Simulation summary

According to r2SCAN+rVV10, CuAs2Cl [R3m, no. 160] has a valence-band separation Ev1 − Ev2 of 0.00 eV.
At the r2SCAN level, CsSc(SeO3)2 [Pnma, no. 62] shows a valence-band separation Ev1 − Ev2 of 0.00 eV.
At the r2SCAN level, Ta2Ir2GaSb [I-42d, no. 122] shows a valence-band separation Ev1 − Ev2 of 0.00 eV.
At the r2SCAN+rVV10 level, BaS3 [P21212, no. 18] shows a valence-band separation Ev1 − Ev2 of 0.00 eV.
According to r2SCAN, Sr2AuScO6 [Fm-3m] has a valence-band separation Ev1 − Ev2 of 0.00 eV.
According to r2SCAN, SrCdSbH [P3m1, no. 156] has a valence-band separation Ev1 − Ev2 of 0.00 eV.
At the r2SCAN+rVV10 level, RbLaSiS4 [Pnma, no. 62] shows a valence-band separation Ev1 − Ev2 of 0.00 eV.
At the r2SCAN level, SrBiNpO6 [P-31c] shows a valence-band separation Ev1 − Ev2 of 0.00 eV.
According to r2SCAN, ErP5O14 [C2/c] has a valence-band separation Ev1 − Ev2 of 0.00 eV.
At the r2SCAN level, Rb2BiWO4(PO4) [Ibca, no. 73] shows a valence-band separation Ev1 − Ev2 of 0.00 eV.
According to r2SCAN, YScOSe2 [P4/nmm, no. 129] has a valence-band separation Ev1 − Ev2 of 0.00 eV.
According to r2SCAN+rVV10, FrCeAgS3 [Cmcm] has a valence-band separation Ev1 − Ev2 of 0.00 eV.
At the r2SCAN level, CdBeSe2 [Cm, no. 8] shows a valence-band separation Ev1 − Ev2 of 0.23 eV.
According to r2SCAN, ZnPtTeO6 [P-31c] has a valence-band separation Ev1 − Ev2 of 0.00 eV.
According to r2SCAN+rVV10, CsLi2ICl2 [P21/m] has a valence-band separation Ev1 − Ev2 of 0.00 eV.
At the r2SCAN+rVV10 level, C14H12O2 [P-1, no. 2] shows a valence-band separation Ev1 − Ev2 of 0.02 eV.
At the r2SCAN+rVV10 level, KIrCl4 [C2/c, no. 15] shows a valence-band separation Ev1 − Ev2 of 0.00 eV.
At the r2SCAN level, cadmium chlorapatite (Cd5(PO4)3Cl) shows a valence-band separation Ev1 − Ev2 of 0.36 eV.
According to r2SCAN, Pr2(CN2)NBr [Cmmm, no. 65] has a valence-band separation Ev1 − Ev2 of 0.43 eV.
According to r2SCAN+rVV10, Cs2PbSn2Se4 [C2/m] has a valence-band separation Ev1 − Ev2 of 0.72 eV.
According to r2SCAN+rVV10, C8H20N10Ni [P21/c] has a valence-band separation Ev1 − Ev2 of 0.00 eV.
At the r2SCAN+rVV10 level, Ca5MgSe6 [C2/m, no. 12] shows a valence-band separation Ev1 − Ev2 of 0.00 eV.
At the r2SCAN level, RbSrPO4 [P21/m, no. 11] shows a valence-band separation Ev1 − Ev2 of 0.00 eV.
According to r2SCAN, ZnGeTeO6 [P-31c] has a valence-band separation Ev1 − Ev2 of 0.00 eV.
According to r2SCAN+rVV10, YInSnCl6 [P312, no. 149] has a valence-band separation Ev1 − Ev2 of 0.95 eV.
At the r2SCAN level, LiAgS4O14 [P-1] shows a valence-band separation Ev1 − Ev2 of 0.00 eV.
According to r2SCAN+rVV10, Na2In2SnSe6 [C2/m, no. 12] has a valence-band separation Ev1 − Ev2 of 0.02 eV.
According to r2SCAN+rVV10, RaGaSnH [P3m1, no. 156] has a valence-band separation Ev1 − Ev2 of 0.00 eV.
According to r2SCAN+rVV10, C11H12Cl2N6O [P-1] has a valence-band separation Ev1 − Ev2 of 0.00 eV.
According to r2SCAN+rVV10, BaCu2Te2 [I4/mmm, no. 139] has a valence-band separation Ev1 − Ev2 of 0.04 eV.
At the r2SCAN+rVV10 level, C11H12O4 [P-1, no. 2] shows a valence-band separation Ev1 − Ev2 of 0.19 eV.
According to r2SCAN, Mg2Nb2O7 [P-1, no. 2] has a valence-band separation Ev1 − Ev2 of 0.01 eV.